{"formula": "amorphous Ru65Mo35", "case": "melt-quenched", "xc": "DFT-PBEsol", "remark": "a learned potential made the glass", "shortest distance from Mo to the nearest Mo [Å]": 2.45, "shortest distance from Mo to the nearest Ru [Å]": 2.36, "shortest distance from Ru to the nearest Ru [Å]": 2.38}